DFT results

ωB97M-V//PBE0-D3(BJ) gives the gas-phase reaction BHI2 → BI + HI (remark: this method missed its lab check on main-group barriers; the saddle lies below the separated products) an enthalpy barrier at 298 K for one step of 328.9 kJ/mol. ωB97M-V//PBE0-D3(BJ) gives the gas-phase reaction W(NEtMe)6 + NH3 → W(NH2)(NEtMe)5 + HNEtMe (remark: not checked against measurements; the barrier from the reactants' complex may be much higher) a one-step enthalpic barrier at 298 K, measured from the isolated reactants of 253.3 kJ/mol, a single-step activation free energy from separated reactants at 298 K and 1 bar of 309 kJ/mol, a single-step activation free energy from separated reactants at 500 K and 1 bar of 345 kJ/mol and a single-step activation free energy from separated reactants at 700 K and 1 bar of 381 kJ/mol. r2SCAN-D4//PBE0-D3(BJ) predicts that the gas-phase reaction CH3C(CH2)NC(CH3)NCCH2 → CH3C(CH2)NCCH2 + CH2CNH (remark: the same calculation in ωB97M-V missed its lab check on main-group barriers) has an enthalpy barrier at 298 K for one step of 215.5 kJ/mol. ωB97M(2)//PBE0-D3(BJ) gives the gas-phase reaction RhO2 → Rh + O2 (remark: the same calculation in ωB97M-V missed its lab check on main-group barriers; the saddle lies below the separated products; far from the other functionals) an enthalpy barrier at 298 K for one step of 369.9 kJ/mol.